reaction Ru(Me-amd)2(CO)2* → Ru(Me-amd)2(CO)* + CO* on Al-terminated RuAl(100) precovered with 2.5 CH3 per nm², 1.61 nm² cell, Me-amd: N,N'-dimethylacetamidinate by rev-vdW-DF2 (remark: the barrier may be far too high, as the path may not begin at the reactant's lowest pose; the saddle has no imaginary mode on a rigid slab; DFT didn't follow the whole path) -> Ru-C distance in the transition state (breaking bond) 2.29 Å, net Bader charge on the adsorbate in the transition state -2.10 e, zero-point correction to the forward barrier -0.06 eV